{"formula": "LaYAl2In2", "sg": "P-3m1", "xc": "r²SCAN", "mean atomic volume [Å3/atom]": 25}
{"formula": "orthorhombic GeSi", "sg": "Iba2, no. 45", "xc": "LDA", "mean atomic volume [Å3/atom]": 19}
{"formula": "tetragonal Ga4NP2As", "sg": "I-42m, no. 121", "xc": "r2SCAN+rVV10", "mean atomic volume [Å3/atom]": 18}
{"formula": "tetragonal Cu2LaAsP", "sg": "I4mm, no. 107", "xc": "r²SCAN", "mean atomic volume [Å3/atom]": 18}
{"formula": "hexagonal Zr-Hf-Al compound Zr6HfAl", "sg": "P-6m2, no. 187", "xc": "HSE06", "mean atomic volume [Å3/atom]": 22}
{"formula": "rhombohedral magnesium gallium bismuth oxide (Mg2GaBiO6)", "sg": "R3, no. 146", "case": "under biaxial strain of -4.5% in the (10-10) plane", "xc": "mBEEF", "mean atomic volume [Å3/atom]": 10}
{"formula": "monoclinic strontium zirconium bismuth oxide (SrZrBi2O8)", "sg": "C2/m, no. 12", "xc": "SevenNet-l3i5 (machine-learned potential)", "mean atomic volume [Å3/atom]": 15}
{"formula": "TiNiGe", "sg": "Pnma", "case": "-2% uniaxial strain along [010]", "xc": "MACE-MPA-0 (machine-learned potential)", "mean atomic volume [Å3/atom]": 14}
{"formula": "Zr2PtRuSi2", "sg": "Pmn21", "xc": "r²SCAN", "mean atomic volume [Å3/atom]": 16}
{"formula": "monoclinic Ag2B2TeS2Se", "sg": "C2, no. 5", "case": "under biaxial strain of +3.6% in the (001) plane", "xc": "r²SCAN", "mean atomic volume [Å3/atom]": 19}
{"formula": "Au2HgSnS3Te", "sg": "Cm", "xc": "r²SCAN", "mean atomic volume [Å3/atom]": 27}
{"formula": "cubic Ta-Ru-Fe-Zn compound TaRuFeZn", "sg": "F-43m, no. 216", "xc": "HSE06", "remark": "doubtful", "mean atomic volume [Å3/atom]": 14}
{"formula": "trigonal Ge4Si3C", "sg": "P3m1, no. 156", "xc": "GFN1-xTB (tight binding)", "mean atomic volume [Å3/atom]": 21}
{"formula": "In4SiGeS2Te4", "sg": "Amm2", "xc": "PET-OMAD-S (machine-learned potential)", "mean atomic volume [Å3/atom]": 25}
{"formula": "hexagonal Ca-Rh-Al compound CaRhAl", "sg": "P-62m, no. 189", "xc": "LDA", "mean atomic volume [Å3/atom]": 18}
{"formula": "TlMgCuS2", "sg": "P2/c", "case": "at 1.5 GPa", "xc": "r²SCAN", "mean atomic volume [Å3/atom]": 22}
{"formula": "tetragonal lutetium aluminum silicide (LuAlSi)", "sg": "I4_1md, no. 109", "xc": "SevenNet-l3i5 (machine-learned potential)", "mean atomic volume [Å3/atom]": 20}
{"formula": "trigonal Ti3S2Se4", "sg": "P-3m1, no. 164", "xc": "r2SCAN+D3(BJ)", "mean atomic volume [Å3/atom]": 21}
{"formula": "orthorhombic potassium palladium oxide (K2PdO2)", "sg": "Immm, no. 71", "xc": "CHGNet 0.3.0 (machine-learned potential)", "mean atomic volume [Å3/atom]": 17}
{"formula": "cubic AlB3N4", "sg": "P-43m, no. 215", "case": "ε_[110] = -1%, uniaxial", "xc": "r²SCAN", "mean atomic volume [Å3/atom]": 7}
{"formula": "tetragonal Mg-Nb-Ag compound Mg2NbAg3", "sg": "P4/mmm, no. 123", "xc": "MACE-MPA-0 (machine-learned potential)", "mean atomic volume [Å3/atom]": 18}
{"formula": "rhombohedral potassium chloride (KCl3)", "sg": "R-3m, no. 166", "xc": "r²SCAN", "mean atomic volume [Å3/atom]": 39}
{"formula": "Mg4ZrAg", "sg": "P4/mmm", "xc": "TM", "mean atomic volume [Å3/atom]": 20}
{"formula": "monoclinic Al2AgO3Cl", "sg": "Cm, no. 8", "xc": "HSE12", "mean atomic volume [Å3/atom]": 15}
{"formula": "tetragonal Rb2SeCl4IBr", "sg": "I4mm, no. 107", "xc": "PBEsol+D3(BJ)-ATM", "mean atomic volume [Å3/atom]": 29}
{"formula": "monoclinic Rb2SiGeH6", "sg": "Pm, no. 6", "xc": "r²SCAN", "mean atomic volume [Å3/atom]": 19}
{"formula": "hexagonal rubidium barium phosphide (RbBaP)", "sg": "P6_3/mmc, no. 194", "xc": "optB88-vdW", "mean atomic volume [Å3/atom]": 32}
{"formula": "InNiSe2", "sg": "P-6m2", "xc": "PBEsol", "mean atomic volume [Å3/atom]": 21}
{"formula": "rhombohedral palladium lead fluoride (PdPbF6)", "sg": "R-3, no. 148", "case": "under biaxial strain of -1% in the (0001) plane", "xc": "PBEsol", "remark": "doubtful: two programs disagree under PBEsol", "mean atomic volume [Å3/atom]": 16}
{"formula": "Mg4ZnGa", "sg": "P4/mmm", "xc": "HSE06", "mean atomic volume [Å3/atom]": 20}
{"formula": "orthorhombic BSeF", "sg": "Amm2, no. 38", "xc": "rVV10", "mean atomic volume [Å3/atom]": 19}
{"formula": "tetragonal Hg2LiBSe4", "sg": "I-4, no. 82", "case": "under biaxial strain of +1.5% in the (001) plane", "xc": "HSE06", "mean atomic volume [Å3/atom]": 23}